First-principles data

* rhombohedral Pb$_4$SSe$_2$Te (R3m), biaxially strained by +3% in the (11-20) plane: r2SCANh V/N 31.1 Å3/atom
* monoclinic LaPdGa (C2/m): MS0 D(E) averaged from about 0.2 eV below to about 0.2 eV above E$_F$ 0.638 states/eV per atom